First-principles data

When PbBeZn2Se4 [P3m1, #156] is calculated with revPBE0, the calculated band gap Eg is 1.8 eV. We ran DFT-r2SCAN on MgAu2SnSe4 [I-4, #82] and found that its density ρ is 6.563 g/cc, its mean distance to the closest neighbouring atom is 2.588 angstrom, its cell parameter a is 6.009 angstrom, its cell parameter along the c axis is 11.95 angstrom and its avg. NN distance at the Au site (4 neighbors) is 2.612 angstrom.